First-principles data

Rb3ZnF6 in P-1 by vdW-DF-C09 => density of states within about 0.2 eV of the Fermi level 0.892 states/eV per atom